Calculated properties

mTASK predicts that O-site P (4-fold site) in lanthanum orthoantimonate (LaSbO4) (space group C2/c) (substitution level 1/16) has a total spin moment per cell of 0.998 μB and a highest spin magnetic moment among all atomic sites of 0.377 μB. r2SCAN+D3(BJ) gives a neutral O vacancy defect (site 2 of 3) in trivanadium heptoxide (V3O7) (space group Pmmn) (supercell size: 40 atoms) (remark: doubtful) a total spin moment per cell of 5.998 μB and a highest spin magnetic moment among all atomic sites of 1.215 μB. r2SCAN+rVV10 predicts that Mn substituting for Sn in L12 Pd3Sn (space group Pm-3m) (1 in 8) (remark: doubtful: the moment doesn't fit the electron count, so bands are partly filled on this k-mesh) has a total spin moment per cell of 4.896 μB and a highest spin magnetic moment among all atomic sites of 4.367 μB. LDA predicts that Ga-site Ni in MnGaGe (space group P4/nmm) (substitution level 1/8) (remark: doubtful) has a total spin moment per cell of 15.6 μB. LDA predicts that Ag-site Zn (3-fold site) in Ag2BiO3 (space group Pnn2) (substitution level 1/8) (remark: doubtful) has a total spin moment per cell of 0.000 μB and a highest spin magnetic moment among all atomic sites of 0.000 μB. PBEsol predicts that neutral F in an interstitial position in ordered CuGa0.5Al0.5O2 (space group Pmma) (supercell size: 32 atoms) has a total spin moment per cell of 1 μB and a highest spin magnetic moment among all atomic sites of 0.279 μB. PBEsol gives Cu substituting for Nb in GdNbO4 (space group C2/c) (12.5% Cu) a total spin moment per cell of 56 μB and a highest spin magnetic moment among all atomic sites of 6.867 μB. r2SCAN+rVV10 predicts that a neutral La vacancy defect in LaY3O6 (space group R3) (supercell size: 70 atoms) has a total spin moment per cell of 3 μB and a highest spin magnetic moment among all atomic sites of 0.615 μB. r2SCAN+rVV10 predicts that Cu-site Au in copper(II) tantalate (CuTa2O6) (space group Imm2) (substitution level 1/4) has a total spin moment per cell of 2 μB and a highest spin magnetic moment among all atomic sites of 0.649 μB. r2SCAN+D3(BJ) predicts that Ti-site Ta (site 2 of 2) in TiSi3C4 (space group P3m1) (doped with 12.5% tantalum) has a total spin moment per cell of 1 μB and a highest spin magnetic moment among all atomic sites of 0.111 μB. PBEsol+SOC predicts that Li-site Ni (next to 3 Bi) in Li2Ba2SbBi (space group P-6m2) (substitution level 1/8) (remark: doubtful: the moment doesn't fit the electron count, so bands are partly filled on this k-mesh) has a total spin moment per cell of 0.649 μB, a highest spin magnetic moment among all atomic sites of 0.377 μB and a magnitude of the largest atomic orbital magnetic moment of 0.054 μB. PBEsol gives O-site N (3-fold site) in M-type gadolinium tantalate (space group C2/c) (substitution level 1/16) a total spin moment per cell of 29 μB and a highest spin magnetic moment among all atomic sites of 6.874 μB. r2SCAN predicts that W-site Rh in Ba3W2O9 (space group R-3c) (substitution level 1/4) has a total spin moment per cell of 3 μB and a highest spin magnetic moment among all atomic sites of 1.093 μB. rVV10 gives Zr-site Co in zirconium pentatelluride (ZrTe5) (space group Cmcm) (substitution level 1/6) (remark: doubtful: the moment doesn't fit the electron count, so bands are partly filled on this k-mesh) a total spin moment per cell of 3.5 μB and a highest spin magnetic moment among all atomic sites of 2.014 μB. r2SCAN+D4 gives Na-site Zn (site 2 of 2) in KNa2BiBr6 (space group R3) (substitution level 1/6) a total spin moment per cell of 1 μB and a highest spin magnetic moment among all atomic sites of 0.371 μB. PBEsol predicts that a neutral Cu self-interstitial in Sr5Cu2O8 (space group I4/mmm) (supercell size: 45 atoms) (remark: doubtful: the moment doesn't fit the electron count, so bands are partly filled on this k-mesh) has a total spin moment per cell of 0.687 μB and a highest spin magnetic moment among all atomic sites of 0.201 μB.